DFT results

crystal  space group  theory  remark  formation energy referenced to the P-4m2 phases of Cs2MgCdP2 and Cs2MgCdAs2 [meV per atom]
Cs4Mg2Cd2As3P  No. 42  SCAN  doubtful: it includes the strain energy of another functional's geometry  1.672
Cs4Mg2Cd2AsP3  No. 42  HSE  -  1.737